optB88-vdW//r²SCAN+rVV10 gives the reaction O-H* + Hf(MeCp)2Me(OMe) → O-Hf(MeCp)2Me* + MeOH (Hf(MeCp)2Me(OMe) = methoxo(methyl)bis(methylcyclopentadienyl)hafnium) at a full inhibitor layer of trimethoxy(propyl)silane (bound by Si(nPr)(OMe)3 + H* → SiC5H13O2* + CH4O; 2.8 per nm²), less one molecule per cell, on amorphous SiO2 with 4.1 OH per nm² (1.45 nm² cell) (remark: not checked against measurements; one patch of a glass that a learned potential made; the slab has a lower form) a ΔE‡ relative to the separated reactants of -0.31 eV, an activation barrier from the adsorbed state of 0.89 eV, a transition-state destabilization by the inhibitor (positive if raised), inhibited minus uninhibited surface at their respective best sites of 0.86 eV and a net reaction energy with reactants and products at infinite separation of -0.30 eV.